Calculated properties

DD-RSH-CAM gives sodium at an interstitial site in ordered Mg0.25Zn0.75Se (P-43m) (alloy with ordered site occupancies) a distance from the Na atom to its nearest neighbour, Zn (charge +1) of 2.72 Å.